PET-OMat-S (machine-learned potential) run on HgSnBi2 (P4/mmm) finished: wavenumber of the lowest-lying optical phonon at the Brillouin zone centre (negative if imaginary) = 33.69 cm⁻¹
PET-OMat-S (machine-learned potential) run on Ca2CdAsSb (Cmc21, No. 36) finished: wavenumber of the lowest-lying optical phonon at the Brillouin zone centre (negative if imaginary) = 49.04 cm⁻¹
PET-MAD-S 1.6 (machine-learned potential) run on Hf3Al intermetallic (Pm-3n, No. 223) finished: wavenumber of the lowest-lying optical phonon at the Brillouin zone centre (negative if imaginary) = 74.05 cm⁻¹
PBEsol run on Pt4In3Tl intermetallic (Fmmm, No. 69) finished: wavenumber of the lowest-lying optical phonon at the Brillouin zone centre (negative if imaginary) = 31.04 cm⁻¹